First-principles data

wurtzite ZnO in P63mc, Te on O's site, net spin 1 μB at charge +1 and 0 μB at charge 0 by HISS (remark: such values missed their lab check) => vertical emission energy if radiative (electron capture at charge +1) 1.43 eV, vertical photoionization energy (electron release from charge 0) 2.86 eV, vertical emission energy if radiative (hole capture at charge 0) 0.61 eV, vertical photoionization energy (hole release from charge +1) 2.03 eV
c-indium oxide, gallium–vacancy defect pair (GaIn–VIn), 6-fold O-coordinated In site (mean distance 2.19 Å) and 6-fold O-coordinated In site (mean distance 2.19 Å), total magnetic moment 1 μB for q = 0 and 0 μB for q = -1 by DD-r2SCAN (remark: the host also self-traps holes; such values missed their lab check) => vertical emission energy if radiative (hole capture at charge -1) 1.19 eV
alpha-quartz silica, germanium–hydrogen defect pair (Ge_Si–H_i), N↑ − N↓ equivalent to 0 μB at q = +1 and 1 μB at q = 0 by HISS (remark: it has rearranged away from the named sites; one charge is never the lowest (negative U); such values missed their lab check) => vertical emission energy if radiative (electron capture at charge +1) 0.41 eV, vertical photoionization energy (electron release from charge 0) 6.67 eV, vertical emission energy if radiative (hole capture at charge 0) 2.30 eV, vertical photoionization energy (hole release from charge +1) 8.56 eV
monoclinic hafnium oxide, yttrium–hydrogen defect pair (Y_Hf–H_i), N↑ − N↓ equivalent to 0 μB at q = 0 and 1 μB at q = -1 by HISS (remark: one charge is never the lowest (negative U); the host also self-traps holes; such values missed their lab check) => vertical emission energy if radiative (hole capture at charge -1) 5.21 eV
alpha-alumina, yttrium–vacancy defect pair (YAl–VO), net magnetization 0 μB (q = +2), 1 μB (q = +1), metastable geometry for q = +2 by HISS (remark: such values missed their lab check) => vertical emission energy if radiative (electron capture at charge +2) 4.04 eV, vertical photoionization energy (electron release from charge +1) 6.98 eV, vertical emission energy if radiative (hole capture at charge +1) 2.47 eV, vertical photoionization energy (hole release from charge +2) 5.41 eV
monoclinic ZrO2 in P21/c, Ni on Zr's site, net spin 2 μB at charge 0 and 1 μB at charge -1 by DD-r2SCAN (remark: the same atoms are lower as another defect; such values missed their lab check) => vertical emission energy if radiative (electron capture at charge 0) 3.12 eV
hexagonal lanthanum oxide, titanium replacing lanthanum (TiLa), N↑ − N↓ equivalent to 1 μB at q = +2 and 0 μB at q = +1 by DD-r2SCAN (remark: such values missed their lab check) => vertical emission energy if radiative (electron capture at charge +2) 3.74 eV, vertical photoionization energy (electron release from charge +1) 5.98 eV
beta-Si3N4 in P63/m, P on Si's site next to interstitial O, net spin 0 μB at charge +1 and 1 μB at charge 0, in a metastable form at charge +1 by HISS (remark: it has rearranged away from the named sites; a lower electronic state was found; the pair isn't bound at some charges; such values missed their lab check) => vertical emission energy if radiative (electron capture at charge +1) 1.33 eV, vertical photoionization energy (hole release from charge +1) 5.30 eV
β-gallium oxide in C2/m, phosphorus replacing oxygen (PO), 3-fold Ga-coordinated O site, mean distance 1.91 Å, total magnetic moment 0 μB for q = +3 and 1 μB for q = +2, metastable configuration for q = +3 by HISS (remark: it has rearranged away from the named sites; one charge is never the lowest (negative U); the host also self-traps holes; such values missed their lab check) => vertical emission energy if radiative (hole capture at charge +2) 0.78 eV
HfZrO4 in Pc, La on Zr's site, net spin 2 μB at charge +1 and 1 μB at charge 0 by HISS (remark: the same atoms are lower as another defect; such values missed their lab check) => vertical emission energy if radiative (electron capture at charge +1) 4.05 eV
diamond cubic silicon, indium–tin defect pair (InSi–SnSi), N↑ − N↓ equivalent to 1 μB at q = 0 and 0 μB at q = -1 by HISS (remark: the pair isn't bound at some charges; such values missed their lab check) => vertical emission energy if radiative (electron capture at charge 0) 0.75 eV, vertical photoionization energy (electron release from charge -1) 1.09 eV, vertical emission energy if radiative (hole capture at charge -1) 0.33 eV, vertical photoionization energy (hole release from charge 0) 0.67 eV
rutile tin dioxide, iron replacing tin (FeSn), N↑ − N↓ equivalent to 4 μB at q = 0 and 5 μB at q = -1 by DD-r2SCAN (remark: such values missed their lab check) => vertical emission energy if radiative (electron capture at charge 0) 1.84 eV, vertical photoionization energy (electron release from charge -1) 3.64 eV, vertical emission energy if radiative (hole capture at charge -1) 0.35 eV, vertical photoionization energy (hole release from charge 0) 2.15 eV
rutile GeO2 in P42/mnm, Ir on Ge's site, net spin 1 μB at charge 0 and 0 μB at charge -1 by DD-r2SCAN (remark: such values missed their lab check) => vertical emission energy if radiative (electron capture at charge 0) 0.87 eV, vertical photoionization energy (electron release from charge -1) 2.44 eV, vertical emission energy if radiative (hole capture at charge -1) 2.56 eV, vertical photoionization energy (hole release from charge 0) 4.13 eV
cubic Y2O3 in Ia-3, Ti on Y's site, on the Y site with 6 O neighbours at a mean 2.28 Å, net spin 0 μB at charge +1 and 1 μB at charge 0 by DD-r2SCAN (remark: such values missed their lab check) => vertical emission energy if radiative (electron capture at charge +1) 1.33 eV, vertical photoionization energy (electron release from charge 0) 3.98 eV
wurtzite gallium nitride in P63mc, arsenic–fluorine defect pair (AsN–FN), N↑ − N↓ equivalent to 1 μB at q = +1 and 0 μB at q = 0 by HISS (remark: one charge is never the lowest (negative U); such values missed their lab check) => vertical emission energy if radiative (electron capture at charge +1) 0.49 eV, vertical photoionization energy (electron release from charge 0) 2.78 eV, vertical emission energy if radiative (hole capture at charge 0) 1.28 eV, vertical photoionization energy (hole release from charge +1) 3.57 eV
3C-silicon carbide, gold replacing silicon (AuSi), N↑ − N↓ equivalent to 1 μB at q = +2 and 2 μB at q = +1 by r2SCAN meta-GGA (remark: one charge would lose its carrier to a band; such energies were too low in their lab check) => vertical emission energy if radiative (electron capture at charge +2) 1.62 eV, vertical photoionization energy (hole release from charge +2) 0.10 eV
anatase titanium dioxide, copper replacing titanium (CuTi), N↑ − N↓ equivalent to 5 μB at q = +2 and 4 μB at q = +1 by HSE06 hybrid DFT (remark: the same atoms are lower as another defect; such energies were too low in their lab check) => vertical emission energy if radiative (electron capture at charge +2) 1.94 eV
carbon (C) in Fd-3m, substitutional vanadium dopant, N↑ − N↓ equivalent to 1 μB at q = 0 and 2 μB at q = -1 by HISS (remark: such values missed their lab check) => vertical emission energy if radiative (electron capture at charge 0) 2.66 eV, vertical photoionization energy (electron release from charge -1) 2.78 eV, vertical emission energy if radiative (hole capture at charge -1) 3.24 eV, vertical photoionization energy (hole release from charge 0) 3.36 eV
diamond-cubic Ge in Fd-3m, Si on Ge's site next to a vacancy of Ge, net spin 0 μB at charge 0 and 1 μB at charge -1, in a metastable form at charge -1 by HISS (remark: the spin is unsure; a lower electronic state was found; the pair isn't bound at some charges; such values missed their lab check) => vertical emission energy if radiative (electron capture at charge 0) 0.62 eV, vertical photoionization energy (electron release from charge -1) 0.93 eV, vertical emission energy if radiative (hole capture at charge -1) 0.14 eV, vertical photoionization energy (hole release from charge 0) 0.44 eV
2H-aluminum nitride, gallium–vacancy defect pair (GaAl–VN), N↑ − N↓ equivalent to 0 μB at q = +3 and 1 μB at q = +2 by HISS (remark: such values missed their lab check) => vertical emission energy if radiative (electron capture at charge +3) 4.04 eV, vertical photoionization energy (electron release from charge +2) 6.47 eV, vertical emission energy if radiative (hole capture at charge +2) 0.14 eV, vertical photoionization energy (hole release from charge +3) 2.58 eV